Computed values

Formula; Space group; System; Method; Remark; Result
zinc-blende SiC; -; Mn substituting for Si, 3C polytype, charge +1, spin 1, about Td symmetry, nucleus: Si with 4 C at 1.88 to 1.89 Å, 5.35 Å from the atom with the most spin, mean of 12 alike; HSE; may be spin-contaminated; net unpaired spin inside the atomic Voronoi polyhedron 0.000 electrons
bixbyite In2O3; Ia-3; Al on In's site next to N on O's site, charge +2, spin 1/2, on the In site with 6 O at a mean 2.19 Å, about C1 symmetry, nucleus: In with 6 O at 2.10 to 2.28 Å, 3.18 Å from the atom with the most spin; DD-PBE0 on HSE06 geometries; the isotropic part lacks core polarization; "¹¹⁵In isotropic hyperfine constant 45.7 MHz; anisotropic ¹¹⁵In hyperfine interaction constant b (A∥ = a + 2b) 4.56 MHz"
amorphous SiO₂ with free OH at a surface density of 1.4 groups/nm²; -; one impact of a neutral 5 eV Cl atom, 0 K slab, normal-incidence trajectory whose line lies 0.34 Å from O 0.6 Å under the top and 1.46 Å from Si 1.2 Å under the top, taken at the projectile's force maximum; r²SCAN; "not checked against measurements; one trajectory, not a mean; a learned potential made the glass"; potential energy referenced to the undisturbed surface and a distant projectile 1.66 eV
otherwise clean Ge(001)-(2×1) surface; -; "reaction BCl* → B* + Cl* (decomposition of an adsorbed fragment; the group's Cl moves to a surface Ge atom that is bonded to its site) bridging neighbouring atoms of two dimers in one row (Ge and Ge), 2.56 nm² supercell"; r²SCAN+rVV10; "the reference surface relaxed to a lower form; the surface rearranged as it relaxed"; "TS distance between the Cl and Ge atoms that become bonded 2.38 Å; transition-state interatomic distance of the B–Cl bond broken in the reaction 2.39 Å; lower bound on ν‡ (imaginary mode, absolute value) 241 1/cm"